freestanding (112)-oriented tetragonal ZrO2 (P42/nmc) thin film with a thickness of 8 cation layers, indexed with a = 3.6 Å, b = 3.6 Å, c = 5.2 Å, coverage of 2 H2O per 37 Å² on each surface by r²SCAN+rVV10 (remark: not checked against measurements) => parent-crystal ΔE vs. bulk monoclinic (P21/c) 60.9 meV per cation
free-standing HfO2 slab (parent phase: cubic Fm-3m, orientation: (111), cation layers: 5), unpassivated, symmetry enforced by LDA on r²SCAN+rVV10 geometries (remark: not checked against measurements) => parent-crystal ΔE vs. bulk monoclinic (P21/c) 166.0 meV per cation
freestanding (010)-oriented Hf0.5Zr0.5O2 thin film 2 cation layers thick, cut from the ferroelectric orthorhombic Pca2_1 phase, polar axis c, Hf and Zr in alternate planes, in-plane lattice relaxed, with areas as cut, bare by HSE06 on r²SCAN+rVV10 geometries (remark: not checked against measurements) => parent-crystal ΔE vs. bulk monoclinic (P21/c) 66.5 meV per cation